{"compound": "Pb2SSe (100) surface", "space_group": "P4/nmm", "system": "t_film = 6.4 Å", "method": "PBEsol", "VBM depth below vacuum [eV]": 4.49}
{"compound": "Na2Mg2SbAs", "space_group": "Pmma", "system": "Te substituting for Sb, 1 in 4", "method": "HSE06+D3(BJ)", "remark": "doubtful", "total spin magnetic moment of the cell [μB]": 0.001, "maximum spin magnetic moment on a single atom [μB]": 0.000}